Computed values

1. substitutional C on the O site plus added H near the a-SiO2/a-InGaZnO4 heterointerface (interface model 2), d_int = 1.7 Å (in a-SiO2, from interface #1): HSE06 (remark: one site in one model; shallow levels aren't counted; the passivant doesn't stay bonded at the defect; a nearby site is lower; a lower state of another sort isn't counted; includes a wider rearrangement of the stack; a more oxidized form may be more stable) stable charge with the Fermi level at the VBM of amorphous InGaZnO4 5 e
2. O interstitial near the amorphous Al2O3/amorphous InGaZnO4 interface, 1.5 Å inside amorphous InGaZnO4 from interface 2, 1×Al + 1×O bonding in charge state 0, 1×Al + 2×In in charge state -2: HISS (remark: one site in one model; shallow levels aren't counted; includes a wider rearrangement of the stack) stable charge with the Fermi level at the VBM of amorphous InGaZnO4 0.00 e, stable charge with the Fermi level at the CBM of amorphous InGaZnO4 -2 e
3. Zn on Hf's site near the interface of amorphous HfO2 on amorphous InGaZnO4, 2.6 Å into the amorphous HfO2 from interface 2, at a site bonded to 6 O: HSE06 (remark: one site in one model; shallow levels aren't counted; includes a wider rearrangement of the stack) stable charge with the Fermi level at the VBM of amorphous InGaZnO4 2 e, stable charge with the Fermi level at the CBM of amorphous InGaZnO4 -2 e